Simulation summary

HISS+SOC gives the (11-20) surface of LaAlSi2 (P-3m1) (6.2 Å film) (remark: doubtful: it includes the strain energy of another functional's geometry) a γ_surf of 1.0 J/m².
r2SCAN gives a neutral vanadium antisite on the Si site (next to 2 Hf, 2 Si and 4 Ti) in triclinic HfTi2VSi8 (P1) (cell size N_atoms = 36) a N(E) within ~0.4 eV of E_F of 0.381 states/eV per atom.
PBEsol+DMFT gives B2 TiRu (Pm-3m) a largest persistent d-electron local moment in the paramagnet of 0.049 μ_B and a maximum equal-time d-shell moment of 1.555 μ_B.
HSE06 predicts that monoclinic Fe2Co3Ni4 (C2/m) (remark: doubtful: it includes the strain energy of another functional's geometry) has a formation energy per atom of -0.2 eV/atom.
HSE06 predicts that tetragonal AlGa3P2As2 (I4/mmm) (remark: doubtful: it includes the strain energy of another functional's geometry) has a mixing energy relative to Al2PAs and Ga2PAs in the P4/mmm structure of 8.459 meV/atom.
r2SCAN predicts that triclinic Ag3AuHg4S4 (P-1) has a mean interatomic distance between silver and its 2 nearest neighbouring atoms of 2.386 Å.
HSE06 predicts that orthorhombic P4N6O (Pnnm) has a cell length a of 6.124 Å, a b-axis lattice constant of 6.855 Å, a lattice constant c of 6.827 Å, a theoretical density of 2.595 g/cm^3, an average nearest-neighbor distance ⟨d_NN⟩ of 1.577 Å and a shortest interatomic contact of 1.556 Å.
PBEsol predicts that the (110) surface of LiCu2Si (Fm-3m) (8.0 Å film) has a γ_surf of 1.2 J/m².
r2SCAN predicts that a C-for-N substitution (site 7 of 8) in monoclinic Zn3Al2Si3N8 (Pm) (12.5% C-doped) has a cell length a of 5.359 Å, a b-axis lattice constant of 3.055 Å, a lattice constant c of 10.31 Å, an average nearest-neighbor distance at the 4-coordinate dopant site of 1.910 Å and a change in average atomic volume of -0.735 %.
mBEEF predicts that Ta substituting for Mo (site 1 of 2) in Mg3MoO6 (R-3) (1 in 4) has a total spin magnetic moment of the cell of 1 μ_B and a maximum atom-resolved spin moment of 0.073 μ_B.
vdW-DF gives PtAuAg10 (Cm) a N(E) within ~0.4 eV of E_F of 0.275 states/eV per atom.
r2SCAN gives tetragonal MgScZr2 (P4mm) a formation energy per atom of 0.0 eV/atom.